Q: What does rev-vdW-DF2 give for the reaction Ir(MeCp)(cod)* + O* → Ir(cod)* + cyclo[C(CH3)(O)CHCHCHCH]* on Ir(111) precovered with 7.4 O per nm² (1.61 nm² cell, cod: 1,5-cyclooctadiene) (remark: this method missed its lab check on clean surfaces' barriers; includes a transfer of charge that depends on the cell, and is probably overstated; the barrier may be too high, as the path starts above the reactants' lowest state; the path may rise further; only an estimate, as no saddle converged)?
A: The ΔE‡ from the separately adsorbed reactants is 2.78 eV.

Task: estimate the r2SCAN+rVV10//rev-vdW-DF2 result for ZrI4* + AlH2* → AlH2I* + ZrI3* on the Al-terminated D023 ZrAl3(110) surface (remark: the same calculation in rev-vdW-DF2 missed its lab check).
Answer: ΔE‡ from the separately adsorbed reactants 1.02 eV

Task: estimate the optB88-vdW//rev-vdW-DF2 result for the reaction RuOF4* + H* → RuOF3* + HF* on Ru(0001) precovered with 11.8 H per nm² (1.02 nm² cell) (remark: the same calculation in rev-vdW-DF2 missed its lab check on clean surfaces' barriers; the barrier may be too low, as DFT didn't follow the whole path; DFT didn't follow the whole path).
Answer: ΔE‡ from the separately adsorbed reactants 0.90 eV

Task: estimate the rev-vdW-DF2 result for CHCHO* + O* -> CHCO* + OH* on Rh (100) (remark: this method missed its lab check).
Answer: ΔE‡ from the separately adsorbed reactants 1.57 eV

Task: estimate the rev-vdW-DF2 result for the reaction SiH4* + F* → SiH3* + HF* on Si-terminated tetragonal MoSi2(112) precovered with 16.9 F per nm² (1.24 nm² cell) (remark: this method missed its lab check on clean surfaces' barriers; the surface itself rearranges; the layer has a lower arrangement that the search missed; the layer rearranges into a lower form than its reference; may include a further rebuilding of the surface; the barrier may be too low, as DFT didn't follow the whole path).
Answer: ΔE‡ from the separately adsorbed reactants 2.63 eV

Task: estimate the r2SCAN+rVV10//rev-vdW-DF2 result for the reaction HfCp(NH)Cl2* + H* → HfCp(NH)Cl* + HCl* on Hf/N-terminated HfN(100) (remark: the same calculation in rev-vdW-DF2 missed its lab check; the surface itself rearranges; freeing the products takes more than this barrier; only an estimate, as no saddle converged; a reactant or product has no intact minimum).
Answer: ΔE‡ from the separately adsorbed reactants 2.19 eV

Q: What does RPBE//rev-vdW-DF2 give for the reaction Mo((CH3)3CN)2(N(CH3)2)2* + O* → Mo(CH3C(CH2)(CH3)N)((CH3)3CN)(N(CH3)2)2* + OH* on Mo(321) precovered with 7.8 O per nm² (1.67 nm² cell) (remark: the layer rearranges into a higher form than its reference, and a lower one may exist; it may split as it lands)?
A: The ΔE‡ from the separately adsorbed reactants is 1.64 eV.

Q: What does RPBE//rev-vdW-DF2 give for CH2CHO* + O* -> CH2CO* + OH* on Pt (111)?
A: The ΔE‡ from the separately adsorbed reactants is 1.06 eV.

Q: What does r2SCAN+rVV10//rev-vdW-DF2 give for the reaction CH3C(CH3)O* + O* → CH3C(CH2)O* + OH* on W(110) (remark: the same calculation in rev-vdW-DF2 missed its lab check)?
A: The ΔE‡ from the separately adsorbed reactants is 1.36 eV.

Q: What does rev-vdW-DF2 give for the reaction AlI2* + CuI* → AlI3* + Cu* on Al/Cu-terminated θ-CuAl2(101) (remark: this method missed its lab check; a lower path, on which other bonds change too, may exist; only an estimate, as no saddle converged)?
A: The ΔE‡ from the separately adsorbed reactants is 0.38 eV.

Task: estimate the rev-vdW-DF2 result for the reaction Ni(tmeda)Cl* + Al(CH3)2Cl2* → Ni(tmeda)(CH3)Cl* + Al(CH3)Cl2* on Al-terminated Ni2Al3(10-11) (tmeda: tetramethylethylenediamine) (remark: this method missed its lab check; the barrier may be far too high, as the path may not begin at the reactant's lowest pose; further bonds break past the saddle).
Answer: ΔE‡ from the separately adsorbed reactants 1.65 eV